Q: What does band alignment (HSE06, as a correction to r²SCAN+rVV10) give for the (010) face of Cu₂CdGeTe₃S (Cm) (remark: a learned potential puts a cut that couldn't be used 0.15 J/m² lower)?
A: The margin for making hydrogen at pH 7 by HSE06 is -0.42 eV and the margin for making oxygen at pH 7 by HSE06 is 0.09 eV.

Q: What does r2SCAN give for the (110) face of Rb₂Zn₃O₄ (C2/c)?
A: The ionization potential is 2.84 eV.

Task: estimate the r2SCAN result for BiGaO₂ (P6₃/mmc).
Answer: bulk modulus 143 GPa

Q: What does r2SCAN give for Tl2Cu2S3 (Pnma)?
A: The volume is 22.1 Å³ per atom.

Task: estimate the r2SCAN result for LaMg₃Rh (P2₁/m).
Answer: shear modulus 20 GPa and Young's modulus 52 GPa

Task: estimate the r2SCAN result for Al2Mo3O12 (Pbcn).
Answer: volume 15.2 Å³ per atom

Q: What does r2SCAN give for the (112̄0) face of ZrPtAl (P6̄2m)?
A: The surface energy is 1.93 J/m².

Task: estimate the r2SCAN result for Sr2CrMoO6 (I4/m).
Answer: volume 11.9 Å³ per atom

Task: estimate the r²SCAN+rVV10 result for Nb₂C (P3̄m1).
Answer: formation energy -0.59 eV per atom
In experiments on Nb2C (phase not stated), the formation enthalpy is -45.4 kcal/mol (298 K).

Q: What does r2SCAN give for AgMg₂InS₄ (Cm)?
A: The density is 3.52 g/cm³, the energy above competing phases is 37 meV/atom and the cohesive energy is 3.65 eV/atom.

Q: What does r²SCAN+rVV10 give for Tb3Dy2Se6 (C2/m)?
A: The bulk modulus is 71 GPa.

Task: estimate the RPBE result for YMgZn (P6̄2m) (remark: −2.61 eV on another face).
Answer: adsorption energy of N by RPBE -1.67 eV